Computed values

- OH-terminated amorphous HfO₂ (6.7 OH nm⁻²), reaction O-H* + HfCp2Cl2 → O-Hf(C5H5)2Cl* + HCl (HfCp2Cl2 = dichlorobis(cyclopentadienyl)hafnium) at a full inhibitor layer of acetylacetone (enol) (bound by Hacac + OH* → C5H7O2* + H2O; 3.3 per nm²), 1.19 nm² supercell, gas pressure 10 Pa: transition-state theory on rev-vdW-DF2//r2SCAN+rVV10 (remark: not checked against measurements; from a constrained structure, not a true saddle; one patch of a glass that a learned potential made; the final products' energy is unknown; with estimated vibrations) log10(r_net / s⁻¹) per site at 150 °C, competing reactions neglected -36.8, log10(r_net / s⁻¹) per site at 250 °C, competing reactions neglected -29.9, log10(r_net / s⁻¹) per site at 350 °C, competing reactions neglected -25.1
- bare (110) face of tungsten, reaction Mo(NMe2)4 → Mo(NMe2)3* + NMe2* (Mo(NMe2)4 = tetrakis(dimethylamido)molybdenum) at a full inhibitor layer of bis(dimethylamino)dimethylsilane (bound by SiMe2(NMe2)2 → SiC4H12N* + C2H6N*; 1.3 per nm²), 1.48 nm² supercell, gas pressure 10 Pa: transition-state theory on r2SCAN+rVV10 (remark: not checked against measurements; a product has no bond to the surface, and might desorb; the inhibitors move aside, over an unknown barrier; the product can fall back, so it assumes a further step that takes 1 s; with estimated vibrations) log10(r_net / s⁻¹) per site at 150 °C, competing reactions neglected -26.7, log10(r_net / s⁻¹) per site at 250 °C, competing reactions neglected -24.3, log10(r_net / s⁻¹) per site at 350 °C, competing reactions neglected -23.2
- amorphous SiO2 with 4.1 OH per nm², reaction O-[C4H12NSi]* + Mo(NtBu)2(NMe2)2 → O-Mo(NtBu)2(NMe2)* + [C4H12NSi]NMe2 (Mo(NtBu)2(NMe2)2 = bis(tert-butylimido)bis(dimethylamido)molybdenum) at a full inhibitor layer of bis(dimethylamino)dimethylsilane (bound by SiMe2(NMe2)2 + H* → SiC4H12N* + C2H7N; 2.1 per nm²), less one molecule per cell,, 1.45 nm² cell, gas at 10 Pa: transition-state theory on HSE06-D3(BJ)//r2SCAN+rVV10 (remark: not checked against measurements; one patch of a glass that a learned potential made; the reference layer relaxed to a lower form; the slab has a lower form; with estimated vibrations) log10(r_net / s⁻¹) per site at 150 °C, competing reactions neglected -18.4, log10(r_net / s⁻¹) per site at 250 °C, competing reactions neglected -16.4, log10(r_net / s⁻¹) per site at 350 °C, competing reactions neglected -15.1
- bare (111) face of copper, reaction HfCp(NMe2)3 → C11H22HfN3* + H* (by C-H scission; HfCp(NMe2)3 = (cyclopentadienyl)tris(dimethylamido)hafnium) at a full inhibitor layer of pyridine (bound by pyridine → C5H4N* + ½ H2; 4.7 per nm²), less one molecule per cell,, 1.48 nm² supercell, gas pressure 10 Pa: transition-state theory on optB88-vdW//r2SCAN+rVV10 (remark: not checked against measurements; a product has no bond to the surface, and might desorb; assumes that the H is carried off; with estimated vibrations) log10(r_net / s⁻¹) per site at 150 °C, competing reactions neglected -8.2, log10(r_net / s⁻¹) per site at 250 °C, competing reactions neglected -7.1, log10(r_net / s⁻¹) per site at 350 °C, competing reactions neglected -6.4
- bare (0001) face of ruthenium, reaction Ru(EtCp)2 → C14H17Ru* + H* (by C-H scission; Ru(EtCp)2 = bis(ethylcyclopentadienyl)ruthenium) at a full inhibitor layer of pyridine (bound by pyridine → pyridine*; 2.5 per nm²), 1.57 nm² supercell, gas pressure 10 Pa: transition-state theory on r2SCAN+rVV10 (remark: not checked against measurements; assumes that the H is carried off; other bonds change too; the inhibitors move aside, over an unknown barrier; with estimated vibrations) log10(r_net / s⁻¹) per site at 150 °C, competing reactions neglected 0.1, log10(r_net / s⁻¹) per site at 250 °C, competing reactions neglected -0.2, log10(r_net / s⁻¹) per site at 350 °C, competing reactions neglected -0.4
- OH/NH-covered β-Si₃N₄(0001), with 6.0 OH nm⁻² and 6.0 NH nm⁻², reaction O-H* + Hf(MeCp)2Me2 → O-Hf(MeCp)2Me* + CH4 (Hf(MeCp)2Me2 = dimethylbis(methylcyclopentadienyl)hafnium), 1.50 nm² supercell, gas pressure 10 Pa: transition-state theory on HSE06-D3(BJ)//r2SCAN+rVV10 (remark: r2SCAN+rVV10 missed its lab check on sticking probabilities; the slab has a lower form) log10(r_net / s⁻¹) per site at 150 °C, competing reactions neglected 2.0, log10(r_net / s⁻¹) per site at 250 °C, competing reactions neglected 1.3, log10(r_net / s⁻¹) per site at 350 °C, competing reactions neglected 0.8, log10(r_net / s⁻¹) per site at 450 °C, competing reactions neglected 0.5
- clean (100) surface of TiN, reaction Mo(PhEt)2 → Mo(PhEt)* + PhEt* (Mo(PhEt)2 = bis(ethylbenzene)molybdenum) at a full inhibitor layer of ethanol (bound by EtOH → C2H5O* + ½ H2; 6.7 per nm²), less one molecule per cell,, 1.78 nm² supercell, gas pressure 10 Pa: transition-state theory on rev-vdW-DF2//r2SCAN+rVV10 (remark: not checked against measurements; a by-product's leaving isn't counted; from a constrained structure, not a true saddle; with estimated vibrations) log10(r_net / s⁻¹) per site at 150 °C, competing reactions neglected -35.8, log10(r_net / s⁻¹) per site at 250 °C, competing reactions neglected -29.3, log10(r_net / s⁻¹) per site at 350 °C, competing reactions neglected -24.9
- OH-terminated amorphous Al₂O₃ (7.2 OH nm⁻²), reaction O-H* + MoO2Cl2 → O-MoO2Cl* + HCl at a full inhibitor layer of (diethylamino)trimethylsilane (bound by SiMe3(NEt2) + H* → SiC3H9* + C4H11N; 2.7 per nm²), less one molecule per cell,, 1.11 nm² supercell, gas pressure 10 Pa: transition-state theory on HSE06-D3(BJ)//r2SCAN+rVV10 (remark: not checked against measurements; one patch of a glass that a learned potential made; the slab has a lower form; with estimated vibrations) log10(r_net / s⁻¹) per site at 250 °C, competing reactions neglected 1.2, log10(r_net / s⁻¹) per site at 400 °C, competing reactions neglected 0.8, log10(r_net / s⁻¹) per site at 550 °C, competing reactions neglected 0.5